First-principles data

At the rev-vdW-DF2 level, H adatom on Ir(211) shows a shortest bond from adsorbate H to surface Ir of 1.80 Å.